First-principles data

According to r²SCAN, diffusion of the interstitial H along the coincidence interface of RuAl(110) with Ta-terminated WC-type TaN(0001) (matched at 6:10 surface cells, rotated by 24.7°, TaN strained by 1.6% and -0.5%) (remark: this method missed its lab check; an idealized interface) has a segregation energy from the same defect in bulk RuAl (negative if bound) of -0.42 eV.
According to RPBE, diffusion of the Al self-interstitial along the coincidence interface of RuAl(110) with O-terminated α-quartz SiO2(0001) (matched at 10:6 surface cells, rotated by 0°, SiO2 strained by 1.1% and -1%) (remark: the same calculation in r2SCAN missed its lab check; an idealized interface; not relaxed in its magnetic state; the defect's lowest form includes an antisite, and might come apart; the interface was relaxed in a higher electronic state) has a segregation energy from the same defect in bulk RuAl (negative if bound) of -5.02 eV.
At the r²SCAN level, diffusion of the pair of substitutional P and a vacancy on Ru sites along the Σ7 (321)[-111] symmetric tilt grain boundary in CsCl-type RuAl (remark: not checked against measurements; the defect's lowest form includes an antisite, and might come apart) shows a segregation energy from the same defect in bulk RuAl (negative if bound) of -2.76 eV.